diffusion of the Si vacancy along the coincidence interface of tetragonal MoSi2(110) with Ti(0001), 4:9 lattice match, 0.1° rotation, strains of 2.8% and 2.5% in Ti by RPBE (remark: the same calculation in r2SCAN missed its lab check; an idealized interface) -> point-defect segregation energy from bulk MoSi2 (negative if exothermic) -1.20 eV